Within r2SCAN+rVV10, Ba4Co2S4I5 [I4/m] is found to have a ΔHf of -1.70 eV/atom.

Within r2SCAN, Ba6PtIn2 [P2_1/c] is found to have an average Ba Bader charge of 1.00 e, an average Pt Bader charge of -1.69 e and an average In Bader charge of -2.03 e.

Within r2SCAN, Sc6PtP2Se3 [C2/m] is found to have an EFG Vzz (P) of 0.15 ×10²¹ V/m² and an EFG asymmetry parameter η at the P site of 0.19.

Within r2SCAN, Sc3Cu2Zn4 [C2/m] is found to have a ratio of absorption cross-section to particle volume for a small sphere suspended in water at wavelengths of 400 to 700 nm of 25 μm²/μm³ and a ratio of absorption cross-section to particle volume for a small sphere suspended in water at wavelengths of 700 to 1350 nm of 5.3 μm²/μm³.